Calculated properties

ordered In0.6Ga0.4As in C2, no. 5, -1.2% biaxial strain in the (100) plane / r²SCAN / cell length a: 13.17 angstrom / b lattice parameter: 5.863 angstrom / length of lattice vector c: 9.238 angstrom / crystallographic density Dx: 5.548 g/cm3 / ⟨dNN⟩: 2.501 angstrom / shortest bond length from As to its first coordination sphere: 2.444 angstrom